Within vdW-DF, ordered Hf0.5Zr0.5O2 (#115) (at 3 GPa) is found to have a softest optical mode frequency at q = 0 (negative if unstable) of 55.69 cm⁻¹.
Within revPBE, SnCsI2Br (#123) (+2.4% biaxial strain in the (001) plane) is found to have a softest optical mode frequency at q = 0 (negative if unstable) of -66.88 cm⁻¹.
Within Stillinger-Weber (force field), ordered Cd0.5Hg0.5S (#115) (+2% uniaxial strain along [110], other dimensions held) is found to have a softest optical mode frequency at q = 0 (negative if unstable) of 101.5 cm⁻¹.
In3Ga (Cmmm) (at 2 GPa) was studied in PET-OMat-S (machine-learned potential) (remark: doubtful: it relaxed to a cell whose proportions differ from the given one's by over 8%), where its softest optical mode frequency at q = 0 (negative if unstable) equals 32.12 cm⁻¹.